Calculations on Ga3Zn3Nb2 (No. 69) with r2SCAN yield a density of 8.13 g/cm³, an energy above competing phases of 34 meV/atom, a cohesive energy of 3.51 eV/atom and a states at Fermi level of 0.29 per eV per atom.
With r²SCAN+rVV10, we obtain for Mo2RuTe4 (No. 2) a density of 7.57 g/cm³, an energy above competing phases of -31 meV/atom and a cohesive energy of 4.46 eV/atom.
With r²SCAN+rVV10, we obtain for ScMg2S3 (No. 164) a density of 3.00 g/cm³, an energy above competing phases of 62 meV/atom, a cohesive energy of 4.64 eV/atom and a states at Fermi level of 0.25 per eV per atom.
Calculations on Fe4SrO7 (No. 163) with r2SCAN yield a density of 4.61 g/cm³, an energy above competing phases of 15 meV/atom and a cohesive energy of 5.30 eV/atom.
With r2SCAN, we obtain for NbPaO5 (No. 12) a density of 5.92 g/cm³, an energy above competing phases of 69 meV/atom and a cohesive energy of 7.17 eV/atom.
Calculations on Zr3AsS5 (No. 12) with r²SCAN+rVV10 yield a density of 4.09 g/cm³ and a cohesive energy of 5.60 eV/atom.
With r²SCAN+U, we obtain for Cu2NaO4 (No. 88) a density of 4.55 g/cm³ and a states at Fermi level of 0.382 per eV per atom.
With r2SCAN, we obtain for Fe4Ba2OS5 (No. 4) a density of 4.19 g/cm³ and an energy above competing phases of 41 meV/atom.
Calculations on Rb2UWSb2O12 (P2) with r2SCAN yield a density of 5.38 g/cm³, an energy above competing phases of 124 meV/atom and a cohesive energy of 5.15 eV/atom.
In experiments on BP (F-43m), the density is 2.97 g/cm³ (cubic) and the cohesive energy is 984 kJ/mol (heats of formation). Calculations on c-boron phosphide with r2SCAN yield a density of 2.97 g/cm³, an energy above competing phases of -294 meV/atom and a cohesive energy of 5.27 eV/atom.
Calculations on V4Re3Os (Im-3m) with PBEsol yield a density of 14.64 g/cm³ and a states at Fermi level of 0.54 per eV per atom.
Measurements on HfSi2 (Cmcm) find a density of 8.02 g/cm³. With r2SCAN, we obtain for C49 HfSi2 (Cmcm) a density of 8.03 g/cm³, an energy above competing phases of 10 meV/atom, a cohesive energy of 5.79 eV/atom and a states at Fermi level of 0.21 per eV per atom.
Experiment gives MgTe (P63mc) a density of 3.85 g/cm³ (wurtzite). Experiment gives MgTe (phase not stated) a cohesive energy of 132 kcal/mol, or 2.86 eV per atom (four-coordinate structure). Calculations on wurtzite magnesium telluride with r²SCAN+rVV10 yield a density of 3.77 g/cm³, an energy above competing phases of -493 meV/atom and a cohesive energy of 3.19 eV/atom.
Calculations on ZrHf2MgN4 (No. 123) with r2SCAN yield a density of 9.61 g/cm³, an energy above competing phases of 4 meV/atom, a cohesive energy of 6.73 eV/atom and a states at Fermi level of 0.15 per eV per atom.
With PBEsol, we obtain for CuSc3O (No. 221) a density of 4.53 g/cm³, an energy above competing phases of 90 meV/atom and a states at Fermi level of 0.93 per eV per atom.
With PBEsol, we obtain for TaHfN (No. 156) a density of 14.71 g/cm³, an energy above competing phases of 73 meV/atom and a states at Fermi level of 0.21 per eV per atom.